Formula	Space group	Functional	ΔE$_{f}$ [eV per atom]	experiment
trigonal Ba$_{2}$La$_{4}$O$_{3}$N$_{3}$	P$\bar{3}$m1	r²SCAN+rVV10	-2.30	-
tetragonal Ra$_{2}$Ba$_{2}$O(O$_{2}$)$_{3}$	P4/nmm	HSE06	-1.94	-
monoclinic (H$_{3}$O)Cd(HCl)BrClF	C2/m	r²SCAN+rVV10	-1.16	-
rhombohedral scandium indium boride (ScInB)	R$\bar{3}$m	r2SCAN	-0.58	-
orthorhombic Cs$_{2}$TcO$_{3}$F$_{3}$	Cmc2$_{1}$	r²SCAN+rVV10	-2.37	-
trigonal Bi$_{2}$Se$_{3}$ (bismuth selenide)	P$\bar{3}$c1	rev-vdW-DF2	-0.37	Bi2Se3 (tetradymite type, R-3m): formation enthalpy = -140 kJ/mol (273 K)
Sr4La5In5Ta2O24	P-1	r2SCAN	-2.97	-
MgZr4O9	I-4	r2SCAN	-3.61	-